DFT results

Pt impurity in cubic Mo3Si (trimolybdenum silicide) in Pm-3n (chemical-potential range limited by precipitation of the pure elements or by vacancies forming spontaneously, without other compounds as competing phases) was studied in RPBE on r2SCAN geometries (remark: the same calculation in r2SCAN missed its lab check; this route is in doubt), where its activation energy for Mo-vacancy-mediated diffusion at equilibrium under Mo-rich conditions, referenced to the most stable site equals 5.26 eV and its equilibrium E_a for Mo-vacancy-assisted diffusion from the ground-state site, Si-rich equals 3.22 eV. Within optB86b-vdW on r2SCAN geometries, Mn impurity in hexagonal MoC (molybdenum monocarbide) in P-6m2 (chemical-potential range limited by precipitation of the pure elements or by vacancies forming spontaneously, without other compounds as competing phases) (remark: the same calculation in r2SCAN missed its lab check) is found to have an activation energy for Mo-vacancy-mediated diffusion at equilibrium under Mo-rich conditions, referenced to the most stable site of 9.16 eV, an equilibrium E_a for C-vacancy-assisted diffusion from the ground-state site, Mo-rich of 6.77 eV, an equilibrium E_a for Mo-vacancy-assisted diffusion from the ground-state site, C-rich of 8.71 eV and an activation energy for C-vacancy-mediated diffusion at equilibrium under C-rich conditions, referenced to the most stable site of 8.12 eV. Zn impurity in orthorhombic MoN (molybdenum mononitride) in Pnma (chemical-potential range limited by precipitation of the pure elements or by vacancies forming spontaneously, without other compounds as competing phases) was studied in RPBE on r2SCAN geometries (remark: the same calculation in r2SCAN missed its lab check; the perfect host can distort, which makes this less sure; this route is in doubt), where its activation energy for Mo-vacancy-mediated diffusion at equilibrium under Mo-rich conditions, referenced to the most stable site equals 3.12 eV and its equilibrium E_a for Mo-vacancy-assisted diffusion from the ground-state site, N-rich equals 2.68 eV. Dissolved Mg in MoP in P-6m2 (rich limits set by the pure elements or spontaneous vacancies, ignoring other compounds) was studied in PBEsol on r2SCAN geometries (remark: the same calculation in r2SCAN missed its lab check; this route is in doubt), where its activation energy for Mo-vacancy-mediated diffusion at equilibrium under Mo-rich conditions, referenced to the most stable site equals 6.31 eV and its equilibrium E_a for Mo-vacancy-assisted diffusion from the ground-state site, P-rich equals 4.79 eV.